First-principles data

With r2SCAN+U, we obtain for Sr3Ca2V3O13 in P-1 a modulus of rigidity of 32 GPa and a modulus of elasticity of 84 GPa.
Calculations on Mg3Zn16AlO(OH)20F19 in P1 with HSE06 yield a theoretical energy gap of 4.80 eV.
With r2SCAN, we obtain for a (100)-oriented surface of Pt3Bi2Sb in Cmcm, orthorhombic (remark: on (100), nearest to Pt) a H2S dissociation barrier starting from the gas-phase molecule at the r2SCAN level of 0.02 eV, a DFT-r2SCAN reaction barrier for H2S dissociation from the adsorbed molecular precursor of 0.35 eV, a transition-state (TS) energy for H2S splitting at the r2SCAN level of 0.02 eV and a final-state energy for H2S dissociation onto adjacent sites (r2SCAN) of -0.47 eV.
With r2SCAN, we obtain for HfTiF6 in Fm-3m, cubic a ρ_calc of 4.08 g/cm^3, a decomposition energy (negative if stable) of 50 meV atom⁻¹ and an atomization energy per atom of 5.76 eV atom⁻¹.
With r2SCAN, we obtain for Sr2ScAsO6 in Fm-3m, cubic an E_form of -2.89 eV atom⁻¹.
With r2SCAN+rVV10, we obtain for the (131) surface of RbAgZrTeSe2 in Cmcm a surface formation energy of 0.43 J m-2.
Calculations on Si15AsSe16S16 in P1, triclinic with HSE06 yield a theoretical energy gap of 0.90 eV.
With r2SCAN+rVV10, we obtain for Sc3Nb2Bi3 in P6_3/mcm, hexagonal an incompressibility of 96 GPa.
Calculations on MgZr2N3 in Pnma with r2SCAN yield a magnetization M of 0.00 μB/atom.
With optB86b-vdW, we obtain for NaLi5BeTe4 in C2/c, monoclinic an atomic volume of 24.1 Å³ per atom.
With r2SCAN, we obtain for Hf3Se2S4 in C2/m, monoclinic an atomic volume of 24.7 Å³ per atom.
With r2SCAN, we obtain for SrAgAlGe2 in I-4m2, tetragonal an atomic volume of 21.4 Å³ per atom.
With r2SCAN, we obtain for the (111) surface of K3NbO3(O2) in Pnma (remark: perhaps lowered by a distortion) a surface formation energy of 0.28 J m-2.
Calculations on Mn5Co4Au4Sn in Cmmm, orthorhombic with r2SCAN (remark: with spin-orbit coupling) yield a decomposition energy (negative if stable) of 57 meV atom⁻¹.
With HSE06, we obtain for Na3Al3Sb4 in I-43d, cubic a theoretical direct gap E_g^dir of 1.17 eV.
Calculations on MgMoN2 in R3m, rhombohedral with HSE06 yield a theoretical direct gap E_g^dir of 2.35 eV and a theoretical band-gap energy (incl. SOC) of 1.10 eV.
With the study of doping limits (r2SCAN, against HSE06's band edges), we obtain for GeO2 in I-43m, cubic a p-type pinning energy relative to the VBM of 1.09 eV.
Calculations on malayaite (CaSnSiO5) with HSE06 yield a theoretical direct gap E_g^dir of 5.43 eV and a theoretical band-gap energy (incl. SOC) of 5.34 eV.
Calculations on Sr2CaF6 in I4/mmm, tetragonal with HSE06 yield a theoretical energy gap of 9.13 eV.
Calculations on Al9O14 in C2/m with r2SCAN yield an atomic volume of 9.7 Å³ per atom.
With r2SCAN, we obtain for Na3SeF in Pm-3m, cubic a ρ_calc of 3.09 g/cm^3, a decomposition energy (negative if stable) of 17 meV atom⁻¹ and an atomization energy per atom of 3.25 eV atom⁻¹.
Calculations on NaRh3O6 in C2/m with r2SCAN yield a theoretical energy gap of 0.00 eV.
Calculations on NaZr8Al2Bi4N4 in Pm with r2SCAN yield an E_form of -1.00 eV atom⁻¹.
With r2SCAN, we obtain for the (110) surface of Ta4CN3 in C2 a surface formation energy of 3.06 J m-2.
With HSE06, we obtain for KMg5InO7 in P2/m, monoclinic a theoretical energy gap of 4.73 eV.
Calculations on Ba2Ca3Si2N6 in C2/c, monoclinic with PBE0 yield an electronic band gap at the PBE0 level of 3.50 eV.
Calculations on KVTeO5 in P2_1/c, monoclinic with HSE06 yield a theoretical energy gap of 4.47 eV.
With r2SCAN, we obtain for Re4MnIr5 in Pmma a modulus of rigidity of 207 GPa and a modulus of elasticity of 517 GPa.
Calculations on the (1-11) surface of La31YCTe23 in P1 with r2SCAN+rVV10 yield a surface formation energy of 0.91 J m-2.
Calculations on a (100)-oriented surface of HfPdGe in F-43m, cubic with r2SCAN yield a surface formation energy of 1.86 J m-2.
Calculations on HfZrAs in I4/mmm, tetragonal with r2SCAN yield an incompressibility of 135 GPa.
With r2SCAN+U, we obtain for Ca3MoO6 in Ia-3 a modulus of rigidity of 60 GPa and a modulus of elasticity of 154 GPa.